PBE+D3 run on rhombohedral cadmium indium aluminum oxide CdInAlO₄(112̄0) surface in R3m, 6.6 Å thick layer (remark: doubtful: it includes the strain energy of another functional's geometry) finished: surface energy = 1.01 J/m²
DFT (PBEsol) run on orthorhombic palladium phosphide Pd₃P in Pnma finished: formation energy = -0.52 eV per atom
optB88-vdW run on WMoSe4 in Pmma (remark: doubtful: it includes the strain energy of another functional's geometry) finished: formation energy = -0.60 eV per atom
DFT (PBE) run on MoSSe, point defect Cl_Se in a sheet, dopant: Cl, 8.33% finished: height between the outermost atoms = 3.241 Å, mean distance from the doped site to its 3 nearest neighbours = 2.505 Å, change in area per atom = 0.167 %
DFT (PBEsol) run on InAl3N4 in P3m1, neutral In vacancy (site 2 of 2), 48-atom cell, from the pure elements finished: formation energy = 5.48 eV
DFT (PBEsol) run on titanium nitride(001) surface, 6.4 Å thick layer finished: work function = 3.04 eV [experiment: TiN (Fm-3m): work function 3.74 eV (approximate value)]
MACE-MPA-0 (machine-learned potential) run on tetragonal CsPbBr₂Cl in P4/mmm finished: elastic Debye temperature = 135.6 K
DFT (LDA) run on cubic ordered Cs₀.₅K₀.₅ in Pm3̄m (remark: doubtful: it includes the strain energy of another functional's geometry) finished: energy of mixing from Cs and K in the Im-3m structure = 2.859 meV/atom
DFT (r2SCAN) run on monoclinic indium gallium aluminum arsenide InGaAlAs₃ in Pm, point defect Zn_Al (site 1 of 2), site fraction 1/4 finished: substitution energy = 1.16 eV
DFT (LDA) run on trigonal Zn₃SSeTe in P3m1 finished: computed gap between filled and empty levels = 0.177 eV
PET-OMat-S (machine-learned potential) run on cubic Fe₄Co₃NiAl₈ intermetallic in Pm3̄m finished: transverse speed of sound in a polycrystal = 4.377 km/s, elastic Debye temperature = 635.9 K
DFT (PBE) run on orthorhombic niobium vanadium nitride NbVN₂ in Pmm2, point defect v_N⁰ (next to 2 Nb and 4 V), 32-atom supercell, referenced to the pure elements finished: formation energy = 3.69 eV